BEEF-vdW gives orthorhombic Sr3LaAl8 (space group Pmma) a net spin moment of 0.00 Bohr magnetons per atom. r2SCAN+rVV10 gives Ca4Mg5Rh2O4 (space group I4/mmm) a net spin moment of 0.00 Bohr magnetons per atom. r²SCAN predicts that orthorhombic SmCoGe2 (space group Immm) (remark: 4f moments left out) has a net spin moment of 0.00 Bohr magnetons per atom. r²SCAN gives orthorhombic NaCuAl2S4 (space group Pmn2_1) a net spin moment of 0.00 Bohr magnetons per atom. r2SCAN+rVV10 predicts that monoclinic MgNi8Zn11Ge4 (space group Cm) has a net spin moment of 0.00 Bohr magnetons per atom. r2SCAN+rVV10 gives rhombohedral Ga3GeTe2 (space group R3m) a net spin moment of 0.00 Bohr magnetons per atom. r²SCAN gives rhombohedral CsErS2 (space group R-3m) (remark: 4f moments left out) a net spin moment of 0.00 Bohr magnetons per atom. r²SCAN gives tetragonal NaHfPd6 (space group P4/mmm) a net spin moment of 0.00 Bohr magnetons per atom. r2SCAN+rVV10 gives Ta4Pt4In3Ga (space group P-43m) a net spin moment of 0.00 Bohr magnetons per atom. r²SCAN predicts that monoclinic Sr2Si5N8 (space group Cc) has a net spin moment of 0.00 Bohr magnetons per atom. r2SCAN+rVV10 predicts that tetragonal BaSrInO3Cl (space group P4/nmm) has a net spin moment of 0.00 Bohr magnetons per atom. r²SCAN predicts that tetragonal Hf5Te4 (space group I4/m) has a net spin moment of 0.00 Bohr magnetons per atom.